DFT results

Cu2HgSiSeTe3(010) surface [Cm], 8.5 Å slab
functional: DFT-PBEsol
remark: doubtful: the cells may differ in a second way, such as a distortion that only some of them made, so their differences needn't come from the stated change
E_vac − E_CBM: 4.22 eV

post-perovskite MgGeO3(110) surface, 10.8 Å slab
functional: DFT-r2SCAN
E_vac − E_CBM: 3.92 eV

RbAg3Te2 [C2/m], (110) surface, 4.3 Å film
functional: TM
E_vac − E_CBM: 2.36 eV

wolframite-type MgMoO4(001) surface [P2/c], 9.8 Å slab
functional: DFT-r2SCAN
E_vac − E_CBM: 4.85 eV

NdSBr(010) surface [P21/c], 7.0 Å slab
functional: DFT-PBEsol
E_vac − E_CBM: 3.38 eV

RbScHgBr6(11-20) surface [P312], 14.1 Å slab
functional: HSEsol
E_vac − E_CBM: 4.19 eV

Ba3Si2As4 [C2/c], (001) surface, 12.9 Å film
functional: r2SCAN+D4
E_vac − E_CBM: 2.79 eV

PbSnSe2, neutral Pb-on-Sn antisite (Pb_Sn) in a sheet, periodic cell with 36 atoms
functional: rVV10
remark: doubtful
E_vac − E_CBM: 5.48 eV

In5N2AsSb2(010) surface [Cm], 8.0 Å slab
functional: DFT-HSE06
E_vac − E_CBM: 4.20 eV

InPbClI2 [Cmcm], isolated sheet, 3L
functional: SOGGA
E_vac − E_CBM: 3.28 eV

Ge6SnSe8, isolated sheet
functional: DFT (LDA)
E_vac − E_CBM: 5.01 eV

Cs2KIrF6(110) surface [Fm-3m], 12.8 Å slab
functional: DFT-PBEsol
E_vac − E_CBM: 1.72 eV

La3NPBi(010) surface [P21/m], 4.3 Å slab
functional: DFT-PBEsol
E_vac − E_CBM: 2.74 eV

Na2TiTeO6(11-20) surface [R-3], 5.4 Å slab
functional: r2SCAN+D3(BJ)-ATM
E_vac − E_CBM: 3.44 eV

Ba2OHI(100) surface [C2/m], 18.2 Å slab
functional: DFT (LDA)
E_vac − E_CBM: 1.87 eV

Cd3HgS3Se [Cm], (010) surface, 8.4 Å film
functional: DFT-HSE06
E_vac − E_CBM: 4.10 eV

Ti2N2S(010) surface [Cmc21], 5.9 Å slab
functional: optB88-vdW
E_vac − E_CBM: 4.04 eV

ordered Cd0.6Hg0.2Zn0.2S(11-20) surface [R3m], 6.1 Å slab
functional: DFT-HSE06
E_vac − E_CBM: 3.86 eV

BaAg2SiSe2Te2(110) surface [Fmm2], 10.9 Å slab
functional: DFT-r2SCAN
E_vac − E_CBM: 3.71 eV

Hg3S2Se(010) surface [Cc], 6.3 Å slab
functional: DFT-HSE06
E_vac − E_CBM: 4.36 eV

Y2SnTe4(001) surface [C2/m], 20.3 Å slab
functional: DFT-PBEsol
E_vac − E_CBM: 4.67 eV

Sr2AsI, slab model of the (11-20) surface, thickness t ≈ 9 Å (ordered-cell indices), Sb substitution at the outermost As sites
functional: rev-vdW-DF2
E_vac − E_CBM: 2.92 eV

chalcopyrite CuGaSe2(110) surface [I-42d], 4.0 Å slab
functional: DFT-PBEsol
E_vac − E_CBM: 3.73 eV
measured: CuGaSe2 (I-42d): electron affinity = 4 eV

BaWO4(001) surface [P21/m], 14.6 Å slab
functional: DFT-r2SCAN
E_vac − E_CBM: 3.48 eV

Hf3S2SeTe3 [P31m], isolated sheet, 1L
functional: TM
E_vac − E_CBM: 4.64 eV

rhombohedral BaBiO3(11-20) surface [R-3], 9.3 Å slab
functional: r2SCAN+rVV10
E_vac − E_CBM: 4.49 eV

PbClI(100) surface [P4/nmm], 7.1 Å slab
functional: DFT-r2SCAN
E_vac − E_CBM: 3.96 eV

Rb2NaRhBr6(11-20) surface [P-3m1], 11.0 Å slab
functional: DFT-r2SCAN
E_vac − E_CBM: 4.54 eV

CsK2CdF5(010) surface [Immm], 9.6 Å slab
functional: DFT-PBEsol
E_vac − E_CBM: 3.20 eV

HfSeTe [Cm], isolated sheet, 2L
functional: HSEsol
remark: doubtful: this k-mesh is coarse for a metal
E_vac − E_CBM: 4.79 eV

ScSeCl, neutral missing Se atom (v_Se) in a sheet, periodic cell with 36 atoms
functional: DFT-HSE06
E_vac − E_CBM: 4.33 eV

Li2HOCl [P4mm], sheet, 2 layers
functional: DFT (LDA)
remark: doubtful
E_vac − E_CBM: 8.69 eV